Simulation summary

Crystal & Space group & Case & Method & Remark & Result \\
\hline
monoclinic AcN3Pu & C2/m, monoclinic & - & r²SCAN & - & calculated band gap with spin-orbit coupling 0.48 eV \\
tetragonal SrHfO3 & I4/mcm & Hf on Sr's site, in the growth that favours it most & r2SCAN with HSE06 band edges & The perfect crystal gains by a distortion that a defect or a carrier set off in another calculation, so it is probably unstable at 0 K, and these numbers are for the undistorted form & formation energy with Fermi level in mid gap -1.16 eV \\
orthorhombic Pd2PtZn2 & Cmmm, orthorhombic & - & r²SCAN & - & field gradient's asymmetry (Pd) 0.19; field gradient Vzz (Pt) 11.9 ×10²¹ V/m²; field gradient's asymmetry (Pt) 0.04 \\
LaBiS3 & P21/m & - & HSE06 + SOC & - & undoped Seebeck coefficient (best conducting, 600 K) -785 μV/K; undoped Seebeck coefficient (second, 600 K) -35 μV/K; undoped Seebeck coefficient (third, 600 K) 170 μV/K \\
PbI2/PtO2 bilayer & - & - & HSE06 with a spin-orbit shift & - & calculated lower sheet's gap 3.463 eV; calculated upper sheet's gap 2.450 eV \\
NiAs-type baria & - & Ni on the Ba site, in the growth regime where the defect forms most readily & r2SCAN with HSE06 band edges & - & formation energy with Fermi level at valence band top (charge +2) 0.05 eV \\
Cs4IrH6 & R-3c & - & r2SCAN+rVV10 & - & field gradient Vzz (Ir) -0.10 ×10²¹ V/m²; field gradient's asymmetry (Ir) 0.00; quadrupole coupling size (Ir) 1.94 MHz; highest NQR line (Ir) 0.972 MHz \\
K2HgBr4 & Pbam & - & r2SCAN+rVV10 & - & quadrupole coupling size (Hg) 270 MHz; highest NQR line (Hg) 136 MHz \\
Sb0.24Te0.26Se0.22S0.28 glass & - & - & r2SCAN with HSE06's shift & - & calculated Tauc gap 1.132 eV; refractive index at 1550 nm 3.232 \\
orthorhombic Cr2Mn & Cmcm, orthorhombic & - & r2SCAN + SOC & - & magnetic anisotropy constant 0.12 MJ/m³; magnetic anisotropy energy 0.010 meV per magnetic atom \\
trigonal IrNi2 & P-3m1, trigonal & - & r²SCAN & - & field gradient Vzz (Ir) 7.79 ×10²¹ V/m²; field gradient's asymmetry (Ir) 0.00 \\
hexagonal zinc monoxide & P6_3mc, hexagonal & - & r²SCAN & - & strongest Raman line efficiency 6.6 ×10⁻⁹ per cm per sr; total Raman efficiency 18 ×10⁻⁹ per cm per sr \\
orthorhombic Al4PtSc & Cmcm, orthorhombic & - & r²SCAN & - & field gradient Vzz (Pt) 10.9 ×10²¹ V/m²; field gradient's asymmetry (Pt) 0.55 \\
tetragonal Ga4Ti2Tm & I4/mmm, tetragonal & - & r²SCAN & - & Neel temperature without 4f moments 110 K \\
AuICl4 & C2/c & - & r2SCAN+rVV10 & - & field gradient Vzz (Au) -3.72 ×10²¹ V/m²; field gradient's asymmetry (Au) 0.16; quadrupole coupling size (Au) 49.2 MHz; highest NQR line (Au) 24.7 MHz \\
double perovskite GeLa2MgO6 & - & conduction electrons & HSE06 + SOC & - & highest power factor over relaxation time (300 K) 9.8 ×10¹⁰ W/(m K² s); highest power factor over relaxation time (600 K) 25 ×10¹⁰ W/(m K² s); highest power factor over relaxation time (900 K) 44 ×10¹⁰ W/(m K² s) \\